Relaxed structures from a DFT study of Ga on Hf's site near the interface of amorphous HfO2 on amorphous InGaZnO4

They can include metastable forms and reference structures, such as a clean host or a free molecule. Learned potentials proposed many of the starting structures, and made any amorphous part.

A periodic cell (Ga41Hf79In40O320Zn40, charge -1), relaxed in HSE06:
520
Lattice="11 11 0 -11 11 0 0 0 26.3517" pbc="T T T"
O -3.102 12.081 0.042
O -4.953 8.389 0.141
O 6.049 8.441 0.098
In -9.213 9.381 0.142
O 7.953 12.093 0.051
In 1.703 9.344 0.21
O 4.351 5.742 0.417
O 4.374 16.705 0.444
O 5.19 11.116 0.488
Ga 0.835 4.326 0.698
O -7.564 8.283 0.67
O 3.415 8.301 0.654
Ga 0.862 15.327 0.719
O -5.46 11.047 0.779
In -1.34 2.065 0.926
O -0.619 5.602 0.871
Zn -5.78 12.97 0.93
In -1.487 13.138 0.905
O -0.595 16.625 0.875
Zn 5.217 13.051 1.014
O 0.184 7.975 1.11
O 0.224 18.998 1.1
O -3.259 9.74 1.538
O 7.692 9.795 1.496
Zn -3.99 7.514 1.601
Zn 6.987 7.531 1.579
O -3.807 5.41 1.678
O -3.808 16.459 1.667
In 4.825 9.576 1.798
O -10.189 10.299 1.811
In -1.255 20.546 1.845
In -6.182 9.523 1.871
In -1.269 9.524 1.875
O 0.742 10.297 1.851
In -9.083 12.035 1.932
In 1.883 12.039 1.927
O 0.741 2.809 1.964
O 1.834 5.349 1.967
Zn 7.278 11.603 2.036
O 0.782 13.851 2.009
O 1.846 16.367 1.975
Zn -3.82 11.528 2.083
Ga -1.997 5.481 2.222
In 3.62 6.623 2.174
O -7.341 13.147 2.18
O 3.644 13.149 2.224
Ga -1.992 16.529 2.207
In 3.64 17.592 2.181
O -2.208 18.464 2.308
Ga 0.637 6.75 2.44
O -2.201 7.407 2.353
O -4.427 13.42 2.387
O 6.604 13.41 2.399
Ga 0.662 17.781 2.436
O -1.751 3.642 2.643
O -1.762 14.696 2.62
O 9.286 11.83 2.654
O -1.795 11.935 2.71
O -5.636 7.712 2.793
O 5.347 7.758 2.761
O 3.197 10.435 2.831
Zn -4.835 15.226 2.804
Zn 2.977 3.794 2.86
O -7.778 10.456 2.851
Zn 2.934 14.78 2.909
Zn 6.185 15.222 2.887
O 1.97 7.811 3.102
O 2.003 18.813 3.123
O 4.515 4.912 3.444
O 5.863 10.836 3.382
O -5.128 10.795 3.518
O 4.502 15.884 3.482
O -0.515 5.9 3.635
Ga -9.356 9.602 3.56
Ga 1.615 9.602 3.572
O -0.522 16.946 3.619
Zn -6.699 11.946 3.704
Zn 4.245 11.918 3.71
In 0.124 3.834 3.784
Zn -2.888 13.45 3.777
Zn 8.143 13.455 3.84
In 0.093 14.861 3.793
O -0.674 9.287 3.937
O -0.65 20.285 3.904
O -9.771 11.604 4.093
O 1.215 11.595 4.102
O -3.329 5.952 4.543
In -1.874 7.575 4.522
O -3.323 16.978 4.531
In -1.869 18.595 4.503
O 2.023 3.986 4.557
In -0.815 11.385 4.601
In 10.206 11.36 4.594
O 1.985 15.024 4.598
In -5.194 7.148 4.746
In 5.803 7.158 4.711
Ga 6.847 10.364 4.83
O 3.69 6.833 4.947
Ga -4.131 10.333 4.94
O -3.703 8.594 5.046
O 7.29 8.633 4.959
O 3.7 17.842 4.979
O -4.17 14.219 5.089
O 6.794 14.244 5.07
O -0.768 2.627 5.19
O 8.187 11.651 5.226
O -0.764 13.642 5.205
O -2.795 11.606 5.314
O -8.926 9.431 5.427
O 2.063 9.418 5.426
O -7.23 12.691 5.404
O 3.747 12.676 5.407
In 3.645 4.83 5.531
In 3.626 15.843 5.553
Ga -3.736 4.794 5.909
Ga -3.726 15.795 5.882
Ga -7.986 8.031 6.146
Ga 3.012 8.015 6.128
In -8.957 11.605 6.075
In 2.017 11.603 6.087
Zn -5.536 13.129 6.084
Zn 5.437 13.141 6.07
O -5.356 5.597 6.324
O 5.99 11.069 6.319
O -5.352 16.601 6.287
O -5 11.067 6.409
O -1.068 7.482 6.463
O -0.03 10.736 6.507
O -1.082 18.495 6.456
O -0.032 21.73 6.491
O 4.756 8.469 6.723
O -6.253 8.478 6.766
Zn 0.391 8.787 6.754
Zn 0.389 19.784 6.753
Ga -0.352 3.032 6.938
Ga -0.352 14.046 6.949
Ga -3.246 11.971 7.129
Ga 7.741 11.959 7.076
O 0.08 4.745 7.427
O -2.665 4.884 7.414
O 1.826 7.423 7.381
O 0.07 15.761 7.444
O -2.674 15.898 7.405
O 1.818 18.43 7.386
Ga -6.129 10.139 7.523
Ga 4.879 10.139 7.465
O 1.009 1.903 7.594
O 3.302 4.508 7.552
Ga -1.227 6.074 7.585
O 1.01 12.913 7.606
O 3.289 15.508 7.572
Ga -1.24 17.089 7.584
Zn -5.444 6.959 7.734
Zn 5.558 6.951 7.711
O -7.871 10.711 7.716
O 3.137 10.701 7.699
O -4.521 13.236 7.746
O 6.477 13.222 7.714
O -1.801 2.155 7.757
O -1.79 13.17 7.789
Zn 1.753 5.603 8.076
O -2.542 10.602 8.144
O 8.455 10.581 8.068
Zn 1.742 16.612 8.094
In -0.592 11.379 8.444
In 10.392 11.371 8.424
O -3.821 7.284 8.711
O 7.176 7.288 8.695
O 0.598 9.522 8.843
O 0.584 20.527 8.839
In -3.194 3.441 8.928
In -3.194 14.463 8.935
O 5.745 10.407 9.035
O -5.266 10.399 9.1
Zn 2.034 2.25 9.155
Ga 4.205 4.534 9.246
O 4.506 6.435 9.248
Zn 2.036 13.261 9.162
O -0.756 6.655 9.328
In -3.441 9.185 9.297
In 7.546 9.196 9.268
Ga -8.641 9.99 9.262
Ga 2.374 9.994 9.254
Ga 4.204 15.533 9.256
O 4.507 17.43 9.268
O -0.766 17.666 9.332
Zn -5.487 12.401 9.469
Zn 5.505 12.382 9.45
O -7.067 13.688 9.55
O 3.939 13.685 9.554
O -7.38 8.899 10.012
O 3.627 8.903 10.018
O -4.898 15.485 9.999
O 6.107 15.475 9.999
O 2.395 5.393 10.098
Ga -0.1 8.312 10.065
O 2.39 16.398 10.113
Ga -0.116 19.323 10.066
O -8.849 11.464 10.284
O 2.155 11.467 10.277
O -3.814 12.969 10.308
O 7.177 12.953 10.292
O -0.895 11.901 10.405
O 10.091 11.898 10.384
In 6.316 6.6 10.545
Ga 3.151 7.13 10.535
Ga 3.148 18.134 10.547
O -1.99 3.955 10.605
In -4.683 6.591 10.558
O -1.72 8.995 10.612
O -1.995 14.963 10.618
O -1.739 20.015 10.597
Ga -1.388 5.684 10.781
Ga -1.387 16.69 10.788
O 1.353 2.754 10.935
O 1.358 13.753 10.945
O 1.388 7.888 11.072
O -4.522 8.764 11.106
O 6.472 8.773 11.085
Ga 4.905 9.835 11.114
Ga -6.084 9.851 11.091
O 1.376 18.897 11.07
O -5.969 11.682 11.316
O 5.026 11.663 11.297
In -2.656 11.688 11.382
In 8.338 11.68 11.376
Ga 1.694 4.408 11.619
O -2.836 6.422 11.616
Zn -10.357 11.614 11.552
Zn 0.656 11.614 11.563
In 3.38 12.846 11.572
In -7.624 12.852 11.57
Ga 1.694 15.408 11.633
O -2.839 17.434 11.612
Zn -4.226 14.362 11.708
Zn 6.769 14.357 11.697
O -0.006 5.215 11.896
O -6.467 6.732 11.874
O 4.534 6.731 11.86
O -0.009 16.212 11.905
O 3.472 3.922 12.156
O 3.473 14.916 12.159
In -1.141 3.251 12.474
In -2.422 8.444 12.545
In -1.137 14.251 12.484
In -2.427 19.45 12.536
O 0.302 9.958 12.576
O 0.275 20.951 12.558
O -6.766 9.427 12.775
O 4.239 9.422 12.801
Ga 4.449 5.231 12.888
O -3.063 13.178 12.908
O 7.932 13.177 12.893
Ga 4.448 16.225 12.892
Ga 1.048 8.327 12.957
O -2.899 10.51 13.014
O 8.072 10.509 13.008
Ga 1.037 19.326 12.954
O -4.829 15.535 13.149
O 6.167 15.527 13.145
O -0.23 1.57 13.178
O -0.225 12.571 13.192
O -0.616 7.489 13.348
O -8.371 12.027 13.314
O 2.636 12.029 13.321
O 1.997 17.703 13.447
O -0.625 18.487 13.35
O 2.004 6.708 13.453
Zn -5.478 8.275 13.488
Zn 5.53 8.284 13.523
O 1.15 3.919 13.583
O 1.15 14.919 13.595
Zn -3.261 5.797 13.706
Zn -3.254 16.801 13.716
O -3.778 7.638 13.832
O 7.229 7.641 13.835
O -1.616 4.62 13.98
Zn -0.724 10.73 13.954
Zn 10.279 10.731 13.951
O -1.617 15.619 13.992
Hf 0.224 5.733 14.121
Zn -7.733 10.331 14.135
Hf 0.219 16.734 14.131
Zn 3.259 10.333 14.153
Hf 1.424 2.128 14.461
Hf 1.426 13.126 14.472
Hf -3.575 11.983 14.638
Hf 7.419 11.98 14.627
O 4.254 5.534 14.713
O 1.845 8.864 14.745
O 4.248 16.526 14.716
O 1.837 19.864 14.729
O -5.347 13.273 15.083
O 5.651 13.267 15.082
Hf 2.98 7.154 15.273
O -6.294 8.222 15.319
O 4.711 8.22 15.344
Hf 2.979 18.154 15.262
O -2.033 10.902 15.391
O 8.965 10.904 15.377
Hf 5.656 15.245 15.406
Hf -5.341 15.25 15.406
O -10.338 11.329 15.503
O 0.665 11.324 15.518
O -3.664 5.195 15.65
O -4.914 10.84 15.716
O 6.091 10.839 15.726
O -2.565 13.367 15.73
O 8.433 13.37 15.708
O -3.661 16.198 15.666
O 1.64 5.675 15.821
O -8.132 13.631 15.836
O 2.874 13.628 15.848
O 1.637 16.681 15.824
O 0.092 2.808 15.924
O -0.805 6.023 15.898
O 0.098 13.796 15.94
O -0.804 17.02 15.914
O -7.66 10.752 16.04
O 3.345 10.752 16.059
Hf -1.825 4.284 16.183
Hf -1.82 15.282 16.202
Hf -6.49 12.273 16.523
Hf 4.522 12.272 16.535
Hf -1 1.173 16.567
Hf -0.998 12.165 16.585
Hf -9.698 9.745 16.706
Hf 1.306 9.745 16.722
Hf -5.164 9.045 16.774
Hf 5.84 9.05 16.795
O 7.507 8.044 16.941
O -3.488 8.057 16.934
O 2.392 7.867 17.141
O -0.203 8.271 17.125
O 2.396 18.87 17.126
O -0.2 19.264 17.134
O -5.621 15.299 17.339
O 5.385 15.292 17.339
Hf 0.581 6.42 17.434
Hf 0.593 17.417 17.449
Hf 1.751 3.363 17.471
Hf 1.757 14.357 17.483
O -0.134 4.352 17.647
O -0.127 15.342 17.656
O -0.521 10.61 17.818
O 10.471 10.611 17.795
O -2.704 4.635 17.944
O -5.909 7.414 17.901
O 5.091 7.426 17.927
O -5.17 12.477 18.035
O 5.85 12.482 18.046
O -2.699 15.626 17.962
Hf -1.965 8.764 18.139
Hf -1.963 19.757 18.14
Hf -4.267 6.12 18.169
O -7.545 13.298 18.25
Hf -4.258 17.117 18.168
O -1.685 1.979 18.285
O -8.755 10.278 18.333
O -1.67 12.973 18.313
O 3.47 13.289 18.26
O 2.252 10.275 18.355
O 2.082 5.163 18.546
O -5.909 9.925 18.507
O 5.093 9.939 18.523
O 2.092 16.153 18.548
O 1.013 1.986 18.63
O -3.051 10.407 18.552
O 7.944 10.398 18.55
O 1.033 12.991 18.664
Hf -7.47 8.507 19.009
Hf 3.539 8.518 19.025
O -2.893 7.207 19.214
Hf -5.8 14.219 19.154
Hf 5.213 14.222 19.164
O -2.877 18.189 19.212
Hf -1.194 3.772 19.289
O -0.426 6.174 19.308
Hf -1.177 14.763 19.311
O -0.427 17.132 19.323
Hf 9.676 11.409 19.632
O -5.173 5.297 19.702
O 1.66 7.797 19.697
Hf -4.711 11.261 19.743
Hf -1.346 11.398 19.66
Hf -8.465 11.85 19.68
Hf 2.558 11.853 19.688
O -5.167 16.297 19.703
O 1.644 18.769 19.665
Hf 6.312 11.263 19.75
O -1.025 9.009 19.966
O -1.023 20.009 19.955
O -4.183 13.5 20.167
O 6.834 13.522 20.183
Hf 1.358 5.789 20.363
O -6.47 12.274 20.356
O 4.556 12.284 20.371
Hf 1.365 16.771 20.373
O -2.384 4.781 20.514
O -2.374 15.753 20.545
O -6.77 7.584 20.636
O -8.034 9.919 20.594
O 2.996 9.94 20.619
O -10.477 11.178 20.595
O 0.518 11.181 20.62
O -1.293 2.197 20.725
O 0.382 4.068 20.712
O 4.254 7.611 20.664
O 0.413 15.032 20.72
O -1.305 13.185 20.767
O -6.84 14.839 20.786
O 4.16 14.831 20.796
Hf -1.762 6.682 20.915
O -2.926 11.166 20.916
O 8.11 11.176 20.911
Hf -1.753 17.655 20.924
Hf 0.789 9.138 21.04
Hf 0.794 20.129 21.021
O -8.758 13.042 21.348
O -5.052 9.936 21.433
O 5.995 9.927 21.438
O 2.271 12.995 21.395
Hf 4.662 5.724 21.594
Hf 4.651 16.733 21.599
Hf -3.475 3.573 21.75
O 0.14 7.055 21.741
Hf -3.503 14.54 21.75
O 0.15 18.027 21.735
Hf 0.364 2.266 21.867
O -3.093 7.831 21.878
Hf 0.376 13.225 21.877
O -3.077 18.831 21.863
O 2.524 5.946 21.971
O 2.526 16.921 21.986
O -4.506 5.225 22.282
Hf -6.848 9.241 22.265
Hf 4.187 9.237 22.256
Hf -6.903 13.332 22.327
Hf 4.122 13.344 22.33
O -4.493 16.226 22.282
Hf -3.161 9.783 22.401
Hf 7.912 9.78 22.379
O 2.073 8.7 22.598
O -0.994 9.589 22.585
O 2.064 19.679 22.582
O -0.918 20.56 22.56
O -2.073 5.616 22.838
O -7.076 11.245 22.802
O 4.066 11.235 22.846
O -4.879 13.423 22.867
O 6.168 13.448 22.894
O -2.057 16.638 22.865
O -5.949 7.375 23.056
O 5.084 7.41 23.09
O -2.251 2.872 23.21
O 4.152 4.33 23.191
O 4.134 15.288 23.218
O -2.346 13.902 23.268
O 0.582 0.844 23.428
Hf 1.522 6.975 23.438
Hf 1.529 17.96 23.449
O 0.427 3.418 23.517
O 0.55 11.819 23.461
O 0.368 14.382 23.528
Hf -3.782 6.742 23.562
Hf -3.753 17.74 23.562
O -2.633 11.117 24.024
O 8.526 11.121 24.01
O -3.874 8.792 24.107
O 7.26 8.784 24.103
Hf -1.312 4.424 24.318
O 3.225 13.096 24.284
O -7.738 13.204 24.274
Hf -1.335 15.405 24.346
Hf -0.707 10.433 24.39
Hf 10.415 10.421 24.354
O -7.009 9.282 24.472
O 3.96 9.288 24.504
O 0.078 6.04 24.574
O 6.133 11.336 24.601
Hf -3.792 13.013 24.615
Hf 7.341 13.009 24.561
O 0.089 17.016 24.579
O 2.942 6.36 24.685
Ga -6.979 11.217 24.669
O -5.1 11.409 24.736
O 2.949 17.367 24.712
O -5.137 5.875 24.879
O 0.589 8.661 24.878
Hf 4.131 11.258 24.875
O -5.113 16.878 24.883
O 0.626 19.628 24.863
Hf 1.261 2.062 24.966
Hf 1.177 13.048 25.004
Hf 3.969 4.351 25.147
O -2.52 6.399 25.228
Hf 3.977 15.392 25.187
Hf 4.569 7.435 25.31
Hf -6.421 7.487 25.295
O -2.505 17.388 25.254
O -2.83 3.682 25.487
O -2.797 14.631 25.594
Hf -0.863 7.303 25.833
O -1.746 9.236 25.838
Hf 7.301 10.037 25.772
Hf -3.84 10.074 25.824
O -5.444 14.142 25.762
O 5.524 14.095 25.758
Hf -0.823 18.283 25.846
O -0.069 0.748 25.939
O -0.296 3.297 25.91
O -0.219 11.789 25.933
O -0.288 14.324 25.948
O -1.675 20.261 25.87
O 2.225 3.712 25.998
O -8.445 11.345 25.97
O 2.232 14.696 25.986
O 2.378 11.39 26.128
Zn -4.2 4.838 26.232
Zn -4.173 15.846 26.23
